Computed values

HSE gives a neutral Ni vacancy in Ni3Zn4 (P63/m) (28-atom cell) an average DOS within approximately ±0.4 eV of the Fermi level of 0.338 states/eV per atom. M11 gives ordered Ga0.875Al0.125As0.125Sb0.875 (R3m) a computed largest energy gap near the Fermi level of 3.812 eV and a computed energy gap between occupied and unoccupied states of 3.812 eV.